Simulation summary

- HOAc on a clean TiN(100) surface, molecular adsorption, coverage 0.86 nm⁻²: r2SCAN+rVV10 (remark: this method missed its lab check) adsorption energy (negative if bound) -1.21 eV
- NO(ads) on Rh(111): optB88-vdW//rev-vdW-DF2 (remark: the same calculation in rev-vdW-DF2 missed its lab check) adsorption energy E_ads (negative = bound) -2.60 eV, ΔE_form with NH3, H2O and H2 gases as the energy reference 1.49 eV
- TeEt2 adsorbed on α-cristobalite SiO2(101) with 4.9 single silanols per nm², molecular adsorption, coverage 0.61 nm⁻²: RPBE-D3//r2SCAN+rVV10 (remark: the same calculation in r2SCAN+rVV10 missed its lab check) adsorption energy (negative if bound) -0.69 eV
- NO adsorbed at the fluorinated (-111) face of monoclinic HfO2, 18.3 F per square nanometre, molecular adsorption, coverage 0.76 nm⁻²: HSE06-D3//r2SCAN+rVV10 (remark: not checked against measurements; the surface is metastable, as it has a lower form) adsorption energy (negative if bound) -0.33 eV
- SiCl2 on Si(100)-(2×1) with each dimer atom capped by a single H, molecular adsorption, coverage 0.85 nm⁻²: r2SCAN+rVV10 (remark: not checked against measurements; at best metastable, as a reacted form is lower in r2SCAN+rVV10) adsorption energy (negative if bound) -0.63 eV
- tBuOH adsorbed on bare CoSi2(111), ending in a Si-Co-Si trilayer, coverage 0.91 per nm², intact: vdW-DF2 (remark: not checked against measurements) adsorption energy (negative if bound) -0.41 eV
- SiMe3(OEt) adsorbed on Ru(0001), with a quarter layer of O in hcp hollows (2×2), molecular adsorption, coverage 0.99 nm⁻²: rev-vdW-DF2 (remark: not checked against measurements) adsorption energy (negative if bound) -0.84 eV
- atomic Cl adsorbed on GaN(10-10), with one NH2 on each top Ga and one H on each top N, coverage 1.01 per nm²: r2SCAN+rVV10 (remark: not checked against measurements) adsorption energy (negative if bound) -1.64 eV, binding energy relative to ½ Cl2 (negative = more stable than ½ Cl2) -0.34 eV
- Si2Cl6 adsorbed on a bare MgO(100) slab, molecular adsorption, coverage 0.71 nm⁻²: rev-vdW-DF2//r2SCAN+rVV10 (remark: not checked against measurements; a bond of the surface opens) adsorption energy (negative if bound) -1.48 eV
- TaF5 adsorbed on bare C54-TiSi2(001), coverage 0.64 per nm², intact: r2SCAN+rVV10 (remark: not checked against measurements; the thin slab distorts; counts from the monomer, though the vapour can be largely dimers; the surface is metastable, as it has a lower form; at best metastable, as a reacted form is lower in r2SCAN+rVV10) adsorption energy (negative if bound) -2.62 eV
- C2H2 adsorbate on the Ni/Si-terminated NiSi(111) slab with a pre-existing Si adlayer of 13.0 atoms nm⁻², supercell area of 1.16 nm²: r2SCAN+rVV10//rev-vdW-DF2 (remark: the same calculation in rev-vdW-DF2 missed its lab check on clean surfaces) adsorption energy E_ads (negative = bound) -2.83 eV, ΔΔE_ads vs. clean surface (positive = weaker binding) 0.35 eV
- CH3CHCH2 adsorbed on Al-terminated γ-TiAl(110): RPBE//rev-vdW-DF2 (remark: the same calculation in rev-vdW-DF2 missed its lab check) adsorption energy E_ads (negative = bound) 0.08 eV, ΔEf [CH4(g)/H2(g) reference] 3.12 eV